{"formula": "CuAu", "sg": "P4/mmm", "case": "slip by 1/2[10-1] on (111)", "xc": "LDA on r2SCAN geometries", "remark": "not checked against measurements", "unstable stacking fault energy γ_usf with in-plane relaxation also allowed [mJ/m²]": 235}
{"formula": "amorphous Ru70Ta30 with one added W atom", "case": "relaxation started from the biggest holes in the network, averaged over sites", "xc": "r2SCAN", "remark": "not checked against measurements; a learned potential made the glass", "formation energy with μ_W = E(bulk W) [eV]": 0.33}
{"formula": "non-crystalline Ga2O3", "case": "O atom (of a hydroxyl; neighbours Ga at 1.85 Å (which has 4 O), Ga at 2.16 Å (5 O); H at 0.985 Å; 0.99 Å from the defect) at an O vacancy holding two H (charge +2; as one H on metal and a hydroxyl; the missing O was bonded to 3 Ga; nearest metals Ga at 1.8 Å, Ga at 1.8 Å, Ga at 2.6 Å, Ga at 3.1 Å and Ga at 3.5 Å)", "xc": "r2SCAN ΔSCF", "remark": "a learned potential made the glass; without the cell's charged background, about 0.2 eV higher per unit of positive charge", "O 1s core-level binding energy shift relative to the O average in the defect-free film [eV]": 1.29}
{"formula": "PtO on Pt(111)", "xc": "detailed balance with unit sticking on RPBE//rev-vdW-DF2", "remark": "the same calculation in rev-vdW-DF2 missed its lab check on binding energies", "log10 k_des(200 °C) in s⁻¹": -17.0, "log10 k_des(300 °C) in s⁻¹": -11.2, "log10 k_des(400 °C) in s⁻¹": -7.1}
{"formula": "silicon-containing Σ = 7 (321)[-111] symmetrical tilt boundary in body-centred cubic Mo", "case": "with 1.08 solute atoms per square nanometre", "xc": "r2SCAN", "remark": "this method missed its lab check", "energy change on moving the solute from its most stable bulk Mo site to the most stable segregation site (negative if bound) [eV]": -1.01}
{"formula": "a 4-atom Mo cluster on bare C54-TiSi2(001)", "case": "unreacted with the surface", "xc": "RPBE", "remark": "the same calculation in r2SCAN+rVV10 missed its lab check; rests on an intact structure that is metastable against reacting with the surface; the thin slab distorts; the surface is metastable, as it has a lower form", "energy of the heaped or upright form less the flat-lying form [eV]": 1.95}
{"formula": "substitutional fluorine impurity (F_O) in amorphous In-Ga-Zn-O of composition In:Ga:Zn = 5:1:3", "xc": "HSE06", "remark": "a learned potential made the glass; not checked against measurements; some sites trap no further electrons; some of its traps are shallow in r2SCAN, and may ionise in a larger cell", "standard deviation of the (+1/-1) charge transition level over sites [eV]": 0.31}
{"formula": "Cu2O(100) model of the Cu native oxide, with 5.6 bridging OH sites per nm²", "case": "reaction [C6H6N]* + MoCl5 → Cl* + [C6H6N]MoCl4 at a full inhibitor layer of aniline (bound by aniline + OH* → C6H6N* + H2O; 4.2 per nm²), 1.43 nm² supercell", "xc": "rev-vdW-DF2//r2SCAN+rVV10", "remark": "not checked against measurements; a surface atom is drawn up, over an unknown barrier; from a constrained structure, not a true saddle; its electronic state is in doubt", "apparent barrier (transition state vs. separated reactants) [eV]": 1.57}
{"formula": "SrIrIn2", "sg": "Cmcm", "case": "r2SCAN structure, axes a < c < b", "xc": "r2SCAN with spin–orbit coupling", "ballistic conductance per unit area across the (111) plane [×10¹⁵ S/m²]": 0.458}
{"formula": "gas-phase dissociation MeOCH2CH2OMe → CH3OCH2CH2 + OCH3", "case": "parent molecule: 1,2-dimethoxyethane", "xc": "r2SCAN-D4//ωB97X-D3(BJ)", "remark": "not checked against measurements", "bond dissociation energy at 0 K [eV]": 3.18}
{"formula": "β-Si3N4(0001) with 6.0 OH and 6.0 NH per nm²", "case": "etch step (*N)2(*NH)SiF + HCl(g) → (*N)(*NH)SiClF + *NH (HCl breaking the Si-N back bond (to *N)), 1.50 nm² cell", "xc": "r2SCAN+rVV10", "remark": "the surface is metastable, as it has a lower form; charges from the smooth valence density", "q_Bader summed over the atoms from the gas (adsorbed product state) [e]": -0.23}
{"formula": "the reaction SiF* → F* + Si* on Si-terminated tetragonal MoSi2(112)", "xc": "rev-vdW-DF2", "remark": "the surface itself rearranges", "F-Si bond length in the transition state (breaking bond) [Å]": 1.80, "modulus of the imaginary harmonic frequency of the transition structure on a rigid slab [cm⁻¹]": 177, "net adsorbate charge at the transition state from Bader analysis [e]": -0.32, "ΔE_ZPE‡ for the forward reaction [eV]": -0.04}
{"formula": "the gas-phase dissociation Al(iBu)2 → Al(iBu) + iBu", "xc": "PBE0-D3(BJ)//ωB97X-D3(BJ)", "remark": "not checked against measurements", "bond dissociation energy at 0 K [eV]": 1.86}
{"formula": "H adatom on Ru(0001) precovered with 2.0 CN per nm²", "case": "surface cell area 1.02 nm²", "xc": "r2SCAN+rVV10//rev-vdW-DF2", "remark": "the same calculation in rev-vdW-DF2 missed its lab check on clean surfaces", "E_f [reference species: H2(g)] [eV]": -0.68, "change in adsorption energy relative to the clean surface (positive = weaker binding) [eV]": 0.04}
{"formula": "the gas-phase dissociative electron attachment e⁻ + WSCl2 → WCl2 + S⁻", "xc": "B2GP-PLYP-D3(BJ)//ωB97X-D3(BJ)", "remark": "not checked against measurements; a ground state's spin is unsure", "thermochemical threshold at 0 K [eV]": 3.76}
{"formula": "amorphous HfO2 with 6.7 F per nm²", "case": "reaction Hf* + F* + Hhfac(g) → Hf(hfac)* + HF(g) at a top Hf atom (originally bonded to 5 F and 1 O), 1.19 nm² cell", "xc": "RPBE//r2SCAN+rVV10", "remark": "not checked against measurements; a state may be metastable; one patch of a glass that a learned potential made; the surface is metastable, as it has a lower form", "ligand-uptake reaction energy [eV]": 0.89}
{"formula": "baddeleyite (ZrO2)", "case": "S-for-O substitution (S_O), O site surrounded by 3 Zr atoms averaging 2.09 Å away, m_tot(q = +4) = 0 μB, m_tot(q = +3) = 1 μB", "xc": "HISS", "remark": "it has rearranged away from the named sites; one charge is never the lowest (negative U); a lower electronic state was found; one vibration describes it poorly; the host also self-traps holes; such barriers missed their lab check, and real ones can be far lower", "classical activation energy for hole capture at charge +3, from the CC diagram [eV]": 0.02, "hole capture barrier from Marcus theory (initial charge state +3) [eV]": 0.02}
{"formula": "c-Si", "case": "Te–vacancy pair (Te_Si–Va_Si), spin state with total moment 1 μB for defect charge -1 and 0 μB for defect charge -2", "xc": "HISS", "remark": "it has rearranged away from the named sites; one vibration describes it poorly; such values missed their lab check", "dimensionless Huang–Rhys coupling constant S for the defect relaxing in charge state -1 from its charge -2 geometry": 45, "effective mode energy in charge state -1, one-dimensional -1/-2 configuration coordinate [meV]": 9, "dimensionless Huang–Rhys coupling constant S for the defect relaxing in charge state -2 from its charge -1 geometry": 45, "effective mode energy in charge state -2, one-dimensional -1/-2 configuration coordinate [meV]": 6}
{"formula": "BrF3 adsorbed on the hydroxylated α-Al2O3 (0001) surface (15.3 bridging OH nm⁻²)", "case": "0.73 intact molecules per nm²", "xc": "r2SCAN+rVV10 in VASP", "remark": "not checked against measurements", "ΔE_ads (negative means binding) [eV]": -1.54}
{"formula": "Ta(110) with a terrace Cl coverage of 3.3 nm⁻²", "case": "etch step *TaO + *Cl → TaOCl(g) (the Ta is an adatom, and takes Cl from the terrace), 1.23 nm² surface cell", "xc": "r2SCAN+rVV10", "remark": "not checked against measurements", "reaction energy with the products still adsorbed [eV]": 0.31, "reaction energy to the adsorbed product in its most stable configuration found [eV]": -0.11}
{"formula": "amorphous indium zinc oxide (1:2 In:Zn) with one O replaced by Cl", "case": "averaged across sites, EF at the CBM, relative to half the Cl2 and half the O2 energies", "xc": "HSE06", "remark": "a learned potential made the glass; not checked against measurements", "charged-state formation energy (q = +1) [eV]": 1.21}
{"formula": "gaseous SnMe2(dmae)", "case": "name: (2-dimethylaminoethoxo)dimethyltin", "xc": "ωB97M-V//ωB97X-D3(BJ)", "remark": "not checked against measurements", "adiabatic electron affinity (anion optimises to a rearranged structure) [eV]": 1.77}
{"formula": "C", "sg": "Fd-3m", "case": "Sn on C's site, neutral, 1e20 defects/cm³", "xc": "HSE06 (partly with r2SCAN force constants) + T-matrix and Boltzmann transport", "remark": "the same calculation in r2SCAN missed its lab check; from a small supercell, whose images affect the defect strongly", "kL (T = 300 K, boundary scattering length 20 nm) [W/mK]": 63.1, "kL (T = 300 K, boundary scattering length 100 nm) [W/mK]": 168, "kL (T = 300 K, boundary scattering length 1000 nm) [W/mK]": 304}
{"formula": "an adlayer of NH on Al-terminated Al3Ti(110)", "case": "1.4 nm² cell", "xc": "rev-vdW-DF2", "remark": "the surface itself rearranges; at best metastable in rev-vdW-DF2; may be far too high, as forms that rebuild the surface were set aside", "work function Φ at 15.0 nm⁻² [eV]": 3.32}